[DFT-r2SCAN] barium tetrafluoroborate in C2/m: shear modulus μ = 15 GPa, Young's modulus of elasticity = 40 GPa
[r²SCAN+U] Mn3Al2Si3O12 garnet: shear modulus μ = 95 GPa, Young's modulus of elasticity = 242 GPa [observed: shear modulus = 96.3 GPa (spessartite, garnet, single crystal, 298 K, 95 mol% spessartite)]
[DFT-PBE] intermetallic SmRu2 in P63/mmc: shear modulus μ = 33.1 GPa, Young's modulus of elasticity = 93 GPa
[DFT-r2SCAN] scheelite lutetium vanadate: shear modulus μ = 67 GPa, Young's modulus of elasticity = 177 GPa